Au3In4Sn2 [#164], P-3m1 ordered phase, 67% dissimilar pairs by PET-OMat-S (machine-learned potential) => Hill shear modulus 14.25 GPa, VRH-averaged elastic modulus E 38.59 GPa, relative energy E_rel (reference: P3m1 ordering) -2.558 meV atom⁻¹, Poisson's ratio (Hill) 0.354, longitudinal sound velocity v_l (polycrystalline) 2.587 km/s, polycrystalline transverse sound velocity 1.230 km/s
Sr2FeVO6 [P4/mmm] by PET-OMat-S (machine-learned potential) => Hill shear modulus 88.46 GPa, VRH-averaged elastic modulus E 219.2 GPa, C11 251.6 GPa, C12 82.67 GPa, C13 91.97 GPa, C33 223.9 GPa